amorphous InGaZnO4, In atom (bonded to 5 O at 2.01 to 2.28 Å), defect-free, quenched sample 2; r²SCAN with semicore states (remark: such values missed their lab check, which had only other elements; a learned potential made the glass; the sign means little, as η is near 1); quadrupole coupling constant C_Q of ¹¹⁵In: -226 MHz
amorphous In2O3, In atom (neighbours O at 2.09, 2.12, 2.20 and 2.20 Å; H at 1.73 Å; nearest metal In at 3.07 Å; 1.73 Å from the defect) at interstitial H (charge -1; as H on metal; nearest metals In at 1.7 Å, In at 2.0 Å, In at 3.0 Å, In at 3.1 Å and In at 3.1 Å); HSE06 on r²SCAN geometries (remark: such values missed their lab check, which had only other elements; a learned potential made the glass; usually not the lowest form at this charge; includes a lasting rearrangement of the glass); quadrupole coupling constant C_Q of ¹¹⁵In: -200 MHz; EFG tensor asymmetry: 0.07